Computed values

Compound & Space group & Case & Method & Remark & Result \\
\hline
Si & - & germanium-silicon pair ($\mathrm{Ge_{Si}}$–$\mathrm{Si_{i}}$), charge state +2 & r²SCAN & such values missed their lab check; one k-point can split like atoms by about 0.3 eV; the frozen core may make Si's shifts 10 to 20% too large & initial-state Si 2p binding-energy shift from the perfect crystal (mean over 3 atoms 4.9 Å from the defect's centre) 0.43 eV \\
4H-SiC & - & boron interstitial, 4H, q = +3 & r²SCAN & such values missed their lab check; the frozen core may make Si's shifts 10 to 20% too large & initial-state Si 2p binding-energy shift from the perfect crystal (mean over 6 atoms 2.3 Å from the defect's centre) 1.69 eV \\
alpha-quartz SiO$_{2}$ & - & germanium-magnesium pair ($\mathrm{Ge_{Si}}$–$\mathrm{Mg_{Si}}$), charge state -2 & r²SCAN & such values missed their lab check & initial-state Si 2p binding-energy shift from the perfect crystal (one atom 4.0 Å from the defect's centre) -2.52 eV; initial-state Si 2p binding-energy shift from the perfect crystal (one atom 4.6 Å from the defect's centre) -1.35 eV; initial-state O 1s binding-energy shift from the perfect crystal (one atom 5.0 Å from the defect's centre) -1.34 eV \\
beta-Si$_{3}$N$_{4}$ & P6$_{3}$/m, #176 & antimony at the silicon position, charge state -1 & r²SCAN & such values missed their lab check & initial-state Si 2p binding-energy shift from the perfect crystal (mean over 2 atoms 3.0 Å from the defect's centre) -0.49 eV; initial-state N 1s binding-energy shift from the perfect crystal (one atom 3.6 Å from the defect's centre) -0.23 eV; initial-state Si 2p binding-energy shift from the perfect crystal (one atom 3.6 Å from the defect's centre) -1.47 eV; initial-state N 1s binding-energy shift from the perfect crystal (one atom 3.7 Å from the defect's centre) -0.76 eV; initial-state Si 2p binding-energy shift from the perfect crystal (one atom 3.7 Å from the defect's centre) -1.49 eV; initial-state N 1s binding-energy shift from the perfect crystal (one atom 4.1 Å from the defect's centre) -0.71 eV \\